Calculations on triclinic Ge6STe5 (space group P1, triclinic) with r²SCAN yield an a of 4.123 Å, a cell parameter along the b axis of 7.815 Å and a lattice parameter c of 10.86 Å.

With HSE06+D3(BJ), we obtain for InGa3Te2Se2 (space group R3m) a calculated largest eigenvalue gap in the neighborhood of the Fermi level of 0.911 eV and a calculated electronic gap between occupied and empty levels of 0.911 eV.

Calculations on In substituting for Zn in Cd2HgZnTe4 (space group P-42m) (1 in 4) with LDA (remark: doubtful: it includes the strain energy of another functional's geometry) yield a ΔE_sub of 0.6 eV.

With r²SCAN, we obtain for cadmium on the bismuth site in monoclinic Rh3GeBi2 (space group Cm, monoclinic) (1/12 substitution) an a of 6.752 Å, a cell parameter along the b axis of 11.67 Å, a lattice parameter c of 5.743 Å, a ⟨d_NN⟩ (dopant site, 5-fold coordination) of 2.800 Å and a relative change in mean atomic volume of -0.710 %.

With r²SCAN, we obtain for cubic HfFe2Ge (space group Fm-3m, cubic) a cell volume per atom of 13 Å^3/atom.

With GGA-PBEsol, we obtain for Cl substituting for B in IrB (space group P-6m2) (1 in 18) a density of states within about 0.4 eV of the Fermi energy of 0.331 states/eV per atom.

With GGA-PBEsol, we obtain for the tetragonal Ba4InO(001) surface (space group I41/a, tetragonal) (4.5 Å thick layer) a density of states within about 0.2 eV of the Fermi energy of 0.781 states/eV per atom.

With r²SCAN, we obtain for ruthenium on the tungsten site in tetragonal tungsten trioxide (space group P-421m, tetragonal) (1/8 substitution) a total magnetization of the cell of 2 μB.

Calculations on hexagonal W3P2N (space group P-62c, hexagonal) with GGA-PBEsol (remark: doubtful: the cell and its end members may not have kept one structure) yield a formation energy referenced to the P-6m2 phases of WN and WP of 254.3 meV/atom.

With r²SCAN, we obtain for a neutral chromium monovacancy (site 1 of 3) in trigonal Ta3VCr7Al (space group P3m1, trigonal) (36-site supercell) a density of states within about 0.4 eV of the Fermi energy of 0.783 states/eV per atom.

With BEEF-vdW, we obtain for B substituting for N (next to 6 Nb) in ZrNb3N4 (space group P-6m2) (1 in 16) (remark: doubtful: it includes the strain energy of another functional's geometry) a ΔE_sub of 1.4 eV.

With LDA, we obtain for the trigonal RuRhCoAl(11-20) surface (space group P3m1, trigonal) (5.4 Å thick layer) (remark: doubtful: it includes the strain energy of another functional's geometry) a γ_surf of 2.7 J/m^2.